{"formula": "La4GeSe3", "sg": "Pm-3m", "xc": "r2SCAN+rVV10", "bulk modulus [GPa]": 72}